[transition-state theory on rev-vdW-DF2//r2SCAN+rVV10] amorphous SiO2 surface with an OH density of 4.1 nm⁻², reaction [C4H12NSi]* + RuCpEt(CO)2 → [C4H12NSi]Ru(C5H5)Et(CO)* + CO (RuCpEt(CO)2 = dicarbonyl(cyclopentadienyl)(ethyl)ruthenium) at a full inhibitor layer of bis(dimethylamino)dimethylsilane (bound by SiMe2(NMe2)2 + H* → SiC4H12N* + C2H7N; 2.1 per nm²), less one molecule per cell,, cell footprint 1.45 nm², gas pressure set to 10 Pa (remark: not checked against measurements; an unconfirmed saddle; one patch of a glass that a learned potential made; the reference layer relaxed to a lower form; the slab has a lower form; with estimated vibrations): log10 of the surface reaction rate constant relative to the adsorbed state, k in s⁻¹, T = 250 °C = -11.8
[transition-state theory on HSE06-D3(BJ)//r2SCAN+rVV10] amorphous HfO2 surface with an OH density of 6.7 nm⁻², reaction O-H* + HfCpCl3 → O-HfCl3* + CpH (HfCpCl3 = trichloro(cyclopentadienyl)hafnium) at a full inhibitor layer of acetylacetone (enol) (bound by Hacac + OH* → C5H7O2* + H2O; 3.3 per nm²), less one molecule per cell,, cell footprint 1.19 nm², gas pressure set to 10 Pa (remark: not checked against measurements; one patch of a glass that a learned potential made; with estimated vibrations): log10 of the surface reaction rate constant relative to the adsorbed state, k in s⁻¹, T = 250 °C = -1.3
[transition-state theory on optB88-vdW//r2SCAN+rVV10] a-WO3 surface (4.1 OH nm⁻²) representing the native oxide of tungsten, reaction MoCl5 → MoCl4* + Cl* at a full inhibitor layer of butylphosphonic acid (bound by BuPO3H2 + OH* → PC4H10O3* + H2O; 1.4 per nm²), cell footprint 1.46 nm², gas pressure set to 10 Pa (remark: not checked against measurements; from a constrained structure, not a true saddle; one patch of a glass that a learned potential made; the top may be a constrained point on the way into the layer; with estimated vibrations): log10 of the surface reaction rate constant relative to the adsorbed state, k in s⁻¹, T = 400 °C = 8.6
[transition-state theory on optB88-vdW//r2SCAN+rVV10] pristine Cu(111), reaction RuO4 → RuO4* (between the inhibitors) at a full inhibitor layer of octylphosphonic acid (bound by OctPO3H2 → PC8H18O3* + ½ H2; 5.4 per nm²), less one molecule per cell,, cell footprint 1.48 nm², gas pressure set to 10 Pa (remark: not checked against measurements; from a constrained structure, not a true saddle; the inhibitors move aside, over an unknown barrier; the reference layer relaxed to a lower form; the top may be a constrained point on the way into the layer; with estimated vibrations): log10 of the surface reaction rate constant relative to the adsorbed state, k in s⁻¹, T = 250 °C = 7.5
[transition-state theory on ωB97M-V//r2SCAN+rVV10] H-capped silicon (100)-(2×1) surface, one H on each atom of the dimers, reaction Si-H* + Hf(OiPr)4 → Si-Hf(OiPr)3* + iPrOH (Hf(OiPr)4 = tetraisopropoxohafnium), cell footprint 2.36 nm², gas pressure set to 10 Pa (remark: r2SCAN+rVV10 missed its lab check on sticking probabilities; with estimated vibrations): log10 of the surface reaction rate constant relative to the adsorbed state, k in s⁻¹, T = 250 °C = 0.3
[transition-state theory on rev-vdW-DF2//r2SCAN+rVV10] clean TiN(100) surface, reaction RuCpEt(CO)2 → Ru(C5H5)Et(CO)* + CO* (RuCpEt(CO)2 = dicarbonyl(cyclopentadienyl)(ethyl)ruthenium) at a full inhibitor layer of acetic acid (bound by AcOH → C2H3O2* + ½ H2; 5.6 per nm²), less one molecule per cell,, cell footprint 1.78 nm², gas pressure set to 10 Pa (remark: not checked against measurements; with estimated vibrations): log10 of the surface reaction rate constant relative to the adsorbed state, k in s⁻¹, T = 250 °C = -5.9
[transition-state theory on optB88-vdW//r2SCAN+rVV10] bare Mo(110), reaction HfCp2Me2 → C12H15Hf* + H* (by C-H scission; HfCp2Me2 = bis(cyclopentadienyl)dimethylhafnium), 1.12 nm² cell, gas at 10 Pa (remark: r2SCAN+rVV10 missed its lab check on sticking probabilities; a lower path may exist; other bonds change too; the adsorbed molecule has a nearly broken bond; the saddle may be that of another motion; with estimated vibrations): log10 of the surface reaction rate constant relative to the adsorbed state, k in s⁻¹, T = 250 °C = 5.0
[transition-state theory on optB88-vdW//r2SCAN+rVV10] pristine Ru(10-10), reaction Hf(NMe2)4 → C8H23HfN4* + H* (by C-H scission; Hf(NMe2)4 = tetrakis(dimethylamido)hafnium) at a full inhibitor layer of aniline (bound by aniline → C6H6N* + ½ H2; 3.3 per nm²), cell footprint 0.92 nm², gas pressure set to 10 Pa (remark: not checked against measurements; an unconfirmed saddle; crowded by its periodic images; its electronic state is in doubt; r2SCAN+rVV10's magnetism here may be an artefact; the inhibitors move aside, over an unknown barrier; with estimated vibrations): log10 of the surface reaction rate constant relative to the adsorbed state, k in s⁻¹, T = 250 °C = -9.0